[harmonic transition-state theory on RPBE//rev-vdW-DF2] reaction Mo((CH3)3CN)2(N(CH3)2)2* → Mo((CH3)3CN)2(N(CH3)2)* + N(CH3)2* on Mo(110) precovered with 3.4 C2H5 per nm², surface cell area 1.75 nm² (remark: the layer rearranges into a higher form than its reference, and a lower one may exist; the barrier may be too high, as the path starts above the reactants' lowest state; may be too fast, as any rise to the separated fragments isn't counted; the reactant is unbound in this method, so this means little): log10(kf/s⁻¹) at 200 °C = 13.0, log10(kf/s⁻¹) at 300 °C = 13.1, log10(kf/s⁻¹) at 400 °C = 13.1
[rev-vdW-DF2//PBE0-D3(BJ)] gas-phase reaction CH2CHOH → CH2CO + H2 (remark: not checked against measurements): ΔH_298K of reaction = 56.5 kJ/mol
[transition-state theory on rev-vdW-DF2//r²SCAN+rVV10] a-SiO2 (4.1 OH/nm²), MoCl5 adsorbed, in-plane cell area 1.45 nm², pressure of the gas 10 Pa (remark: not checked against measurements; one patch of a glass that a learned potential made; the slab has a lower form): log10(θ) at adsorption-desorption equilibrium for the intact molecule, 250 °C, reactions ignored = -5.9
[rev-vdW-DF2] the reaction MoOBr4* → MoBr4* + O* on Mo/N-terminated β-Mo2N(001) (remark: this method puts whole depositions too far uphill): energy change of the surface reaction, each species adsorbed on its own = -0.30 eV
[r²SCAN on HSE06 geometries] α-quartz GeO2 in P3_121, substitutional N on the O site (NO), charge +1, spin 1, about C1 symmetry, nucleus: O with 2 Ge at 1.73 to 1.76 Å, 2.65 Å from the atom with the most spin (remark: a lower, rearranged state exists): ¹⁷O quadrupole coupling constant = -7.11 MHz, spin-up minus spin-down electron count in the atom's Voronoi cell = 0.047 electrons
[ωB97M-V//ωB97X-D3(BJ)] reaction Ru(CO)3(NH3)(g) + e⁻ → Ru(CO)2(NH3)(g) + CO⁺(g) + 2e⁻ (remark: not checked against measurements): thermochemical threshold at 0 K = 15.76 eV
[r²SCAN] Ta in Im-3m, stretched along [111] with all other stress components relaxed to a constant 2 GPa hydrostatic tension, stress and strain in excess of their hydrostatic values (remark: the structure may change to another form before the highest stress; past the first instability in r2SCAN): true stress in tension at 35% strain = 28.9 GPa, true stress in tension at 37.5% strain = 29.1 GPa, true stress in tension at 40% strain = 28.8 GPa, true stress in tension at 42.5% strain = 27.4 GPa
[ωB97M-V with measured sublimation enthalpies and rev-vdW-DF2's formation energy of the solid] 1:2:4 reaction of gaseous Ni(PF3)4, SiCl4 and H2 yielding one formula unit of solid NiSi2 plus 4 PF3(g) and 8 HCl(g) (remark: this method missed its lab check): ΔrH(298 K) = 6.08 eV
[HSE06 + transition-state theory with a kT/h prefactor] a regular O atom near the interface of amorphous SiO2 on amorphous InGaZnO4 (model 2), 6.4 Å into the amorphous InGaZnO4 from interface 2, total charge +1, reaction: O-H → H on another O, sought towards the channel's middle (remark: one path at one site in one model; may include a change elsewhere in the stack; the products have a lower arrangement; not checked against measurements): log10 kr (s⁻¹, ZPE-corrected, T = 125 °C) = 7.2, log10 kr (s⁻¹, ZPE-corrected, T = 400 °C) = 9.8
[r²SCAN with half a core hole] amorphous InGaZnO4 generated with a cooling rate of 3 K/ps, O atom (of a hydroxyl; neighbours Ga at 1.87 Å (which has 4 O), Zn at 2.00 Å (4 O); H at 0.989 Å; 0.99 Å from the defect) at interstitial H (charge +1; as a hydroxyl; nearest metals Ga at 2.3 Å, Zn at 2.4 Å, Zn at 2.5 Å, Ga at 2.6 Å and Zn at 3.2 Å) (remark: such values missed their lab check; a learned potential made the glass): ΔE_onset (O K-edge XAS, relative to the same atom without the defect) = 1.54 eV, O K-edge XANES centroid shift (same atom, with defect minus without) = 1.51 eV
[PBEsol ΔSCF on r²SCAN+rVV10 geometries] clean (100) surface of silicon with p(2×2) ordering of buckled dimers, Br atom (bonded to Si of the surface) of reacted TiBr4 (split into Br3Ti (on Si) and Br (on Si)), at a coverage of 0.85/nm² (remark: its lab check passed, but had no case like this; other products may be lower): Br 3d5/2 XPS binding energy referred to the vacuum level of the surface before adsorption and calibrated to a single measured peak = 73.92 eV
[HSE06 on r²SCAN+rVV10 geometries] (Ca, Ti) co-doped layered hexagonal GaN with 16.7% Ca and 16.7% Ti on the cation sites, layers held flat, fully relaxed Ga32Ca8Ti8N48 supercell, one special quasi-random structure (remark: not checked against measurements): total energy relative to the wurtzite structure = 284.6 meV per formula unit